Computed values

Q: What does DFT (r2SCAN) give for tetragonal MgCaSr (P4/nmm, no. 129)?
A: The line resistivity at 8 nm linewidth and 300 K (square cross-section, r2SCAN with any spin-orbit coupling correction) is 28.4 micro-ohm cm, the electron Drude lifetime τ_D at T = 300 K from r2SCAN, with spin–orbit correction if any is 15.4 fs, the electrical resistivity due to phonon scattering at 77 K in the Ziman approximation, using r2SCAN with any correction for spin-orbit interaction is 3.31 micro-ohm cm, the unscreened free-carrier plasma energy (r2SCAN meta-GGA, any SOC correction included) is 4.23 eV, the temperature coefficient of the phonon-limited resistivity at 300 K (r2SCAN, with any spin-orbit correction) is 0.351 % per K and the ρ_max/ρ_min over directions (r2SCAN, SOC-corrected where applicable) is 1.00.

Q: What does the Boltzmann equation for a metal (r²SCAN, scaled by Ziman's formula, with PBEsol's spin-orbit correction) give for tetragonal Tl₂Pt (I4/mcm, no. 140)?
A: The electrical resistivity due to phonon scattering at 77 K in the Ziman approximation, using r2SCAN with any correction for spin-orbit interaction is 13.11 micro-ohm cm.

Q: What does a photodiode's simulation (drift-diffusion, with G0W0's gap and AMSET on r²SCAN's bands) give for rhombohedral B₆O (R3̄m, no. 166) (wavelength: 248, thickness: 2000, diameter: 50, bias: 3, gap: G0W0, bands: semilocal)?
A: The photodiode 3 dB bandwidth is 35.65 GHz, the QE at 248 nm is 56 %, the bandwidth-efficiency product (BEP) is 19.79 GHz and the saturation current density J_sat is 3297.4 A/cm².

Task: estimate the DFT (r2SCAN) result for Ti3CdC2 (P63/mmc).
Answer: electron–phonon coupling constant times mean square phonon energy (r2SCAN, including any spin–orbit correction) 376 meV² and logarithmically averaged phonon energy ħω_log 29.0 meV